We ran SevenNet-l3i5 (machine-learned potential) on Pb₂GeSSe₂ [Imm2] and found that its lowest zone-centre optic mode frequency (negative when imaginary) is -101.9 cm⁻¹.
When AgZn₂Nb [P4/mmm] is calculated with PET-OMAD-S (machine-learned potential), the lowest zone-centre optic mode frequency (negative when imaginary) is 97.78 cm⁻¹.
When Ni₂FeS₄ [C2/m] is calculated with DFT (r2SCAN) (remark: doubtful), the lowest zone-centre optic mode frequency (negative when imaginary) is 94.03 cm⁻¹.
When hexagonal TiZnO₃ (+2.4% biaxial strain in the (0001) plane) is calculated with DFT (PBEsol), the lowest zone-centre optic mode frequency (negative when imaginary) is 126.4 cm⁻¹, the average high-frequency dielectric constant is 5.987, the n∞ (orientational average) is 2.447 and the birefringence Δn (ne − no) is -0.288.
We ran hybrid DFT (HSE06) on SrMg2Zn2 [C2/m] and found that its lowest zone-centre optic mode frequency (negative when imaginary) is 79.63 cm⁻¹.
When Al₂Ga₂N₃As [P3m1] (at 20 GPa) is calculated with DFT (PBEsol), the lowest zone-centre optic mode frequency (negative when imaginary) is -52.80 cm⁻¹.
We ran SevenNet-0 (machine-learned potential) on PdCaF₅ [C2/c] and found that its lowest zone-centre optic mode frequency (negative when imaginary) is -211.6 cm⁻¹.
When Ba₃SrS₄ [R-3m] is calculated with SevenNet-0 (machine-learned potential), the lowest zone-centre optic mode frequency (negative when imaginary) is 50.46 cm⁻¹.
When HfLa₂N [Immm] is calculated with PET-OMat-S (machine-learned potential), the lowest zone-centre optic mode frequency (negative when imaginary) is 87.17 cm⁻¹.
We ran hybrid DFT (HSE06) on SnPtPdSc [F-43m] and found that its lowest zone-centre optic mode frequency (negative when imaginary) is 57.15 cm⁻¹.
When AlIn₃Sc₃N₇ [R3m] is calculated with DFT (PBEsol), the lowest zone-centre optic mode frequency (negative when imaginary) is 67.31 cm⁻¹, the average high-frequency dielectric constant is 8.953, the average lattice thermal conductivity at 300 K is 6.822 W/(m·K), the basal-plane (⊥ c) lattice thermal conductivity at T = 300 K is 7.330 W/(m·K), the directionally averaged lattice thermal conductivity at 300 K without isotope scattering is 6.826 W/(m·K) and the n∞ (orientational average) is 2.992.
We ran PET-OMat-S (machine-learned potential) on Ru₂LaSi₂B [P4/mmm] and found that its lowest zone-centre optic mode frequency (negative when imaginary) is 105.7 cm⁻¹.
We ran DFT (PBEsol) on Pt₂RbSe₃ [R-3m] and found that its lowest zone-centre optic mode frequency (negative when imaginary) is 39.96 cm⁻¹, its average lattice thermal conductivity at 300 K is 1.968 W/(m·K), its basal-plane (⊥ c) lattice thermal conductivity at T = 300 K is 2.767 W/(m·K), its κph ∥ c at 300 K is 0.372 W/(m·K) and its directionally averaged lattice thermal conductivity at 300 K without isotope scattering is 2.039 W/(m·K).
When Au₂YSi₂ [I4/mmm] is calculated with hybrid DFT (HSE06), the lowest zone-centre optic mode frequency (negative when imaginary) is 50.05 cm⁻¹.
We ran DFT (r2SCAN) on Zn₂CdMg₂S₅ [I-4m2] and found that its lowest zone-centre optic mode frequency (negative when imaginary) is 52.93 cm⁻¹, its average lattice thermal conductivity at 300 K is 10.22 W/(m·K), its basal-plane (⊥ c) lattice thermal conductivity at T = 300 K is 12.02 W/(m·K) and its directionally averaged lattice thermal conductivity at 300 K without isotope scattering is 10.67 W/(m·K).
When Ti₂SiSn [I-4m2] is calculated with PET-OMat-S (machine-learned potential), the lowest zone-centre optic mode frequency (negative when imaginary) is 111.3 cm⁻¹.
We ran DFT (PBEsol) on Al₃PdAg₂Zr₃ [P-62m] and found that its lowest zone-centre optic mode frequency (negative when imaginary) is 114.1 cm⁻¹, its basal-plane ρe-ph at 300 K is 95.80 μΩ·cm, its c-axis ρe-ph at 300 K is 35.92 μΩ·cm, its EPC constant λ is 0.269 and its electron mean free path at 300 K is 4.660 nm.
When TiVC [R-3m] is calculated with SevenNet-0 (machine-learned potential), the lowest zone-centre optic mode frequency (negative when imaginary) is 80.44 cm⁻¹.
When Zn₃MgTe₄ [R3m] is calculated with DFT (PBEsol), the lowest zone-centre optic mode frequency (negative when imaginary) is 29.48 cm⁻¹.
When Au₂V₃ [I4/mmm] is calculated with DFT (PBEsol), the lowest zone-centre optic mode frequency (negative when imaginary) is 78.30 cm⁻¹.
We ran DFT (PBEsol) on AgTaW2Mo4 [P4/mmm] and found that its lowest zone-centre optic mode frequency (negative when imaginary) is 97.80 cm⁻¹, its basal-plane ρe-ph at 300 K is 26.02 μΩ·cm, its c-axis ρe-ph at 300 K is 22.63 μΩ·cm, its EPC constant λ is 0.447 and its electron mean free path at 300 K is 5.463 nm.
We ran DFT (r2SCAN) on Ca2MgTe2S [Immm] and found that its lowest zone-centre optic mode frequency (negative when imaginary) is -162.4 cm⁻¹, its average high-frequency dielectric constant is 5.762 and its n∞ (orientational average) is 2.400.
We ran r²SCAN+rVV10 on GeSc₄STe₆ [P-3m1] and found that its lowest zone-centre optic mode frequency (negative when imaginary) is 17.70 cm⁻¹.
When Pt₃CaP [I4mm] is calculated with DFT (PBEsol), the lowest zone-centre optic mode frequency (negative when imaginary) is 93.00 cm⁻¹, the basal-plane ρe-ph at 300 K is 57.38 μΩ·cm, the c-axis ρe-ph at 300 K is 29.93 μΩ·cm, the EPC constant λ is 0.537 and the electron mean free path at 300 K is 3.482 nm.